According to r²SCAN+U, KUB2O6 (space group #148) has a volume of 14 A^3/atom.